Q: What does ωB97X-D3(BJ) give for the protolytic elimination of HF from TiF4 + CH3OH to form Ti(CH3O)F3 in the gas phase?
A: The Ti–F bond distance (reacting bond, first reactant) is 1.74 Å, the first-reactant Mayer bond order for the Ti–F bond that undergoes reaction is 0.98, the q(Ti) (Hirshfeld, reactant 1) is 0.84 e, the internuclear distance of the reacting H–O bond in the second reactant is 0.96 Å and the second-reactant Mayer bond order for the H–O bond that undergoes reaction is 0.98.

Q: What does rev-vdW-DF2 give for the band of the symmetric Si-Cl stretch of Cl bonded to Si (mixed with the Ge-Si stretch of Si bonded to three Cl and Ge; skeletal bend at Si bonded to three Cl and Ge; one mode per cell) at the reacting site after the step SiCl2(g) + Cl* → SiCl3* (at a surface Ge atom next to Si) on Cl-covered Si(001)-2×1 (2.4 nm² cell) (remark: the product may have lower forms)?
A: The avg. bond length (stretching bonds) is 2.053 Å.